When an O atom (bonded to 1 In and 2 Zn; to 1 In, 1 Ga and 2 Zn without the defect; 3.12 Å from the defect) at an O vacancy (charge 0; the missing O was bonded to 1 In, 2 Ga and 1 Zn; nearest metals Zn at 1.7 Å, Ga at 1.8 Å, Ga at 1.9 Å, In at 2.5 Å and Zn at 3.7 Å) in low-density amorphous InGaZnO4 (5.24 g/cm³) is calculated with r2SCAN (remark: not checked against measurements; a learned potential made the glass; with the core hole its sign may differ), the initial-state contribution to the O 1s binding energy shift from the average over O atoms in the defect-free film is -0.79 eV and the initial-state ΔBE(O 1s) vs. the same atom without the defect is -0.52 eV.